Q: What does HSE06@PBE give for the (001) surface of rock-salt MgS in Fm-3m (10.4 Å film)?
A: The IP is 6.2 eV.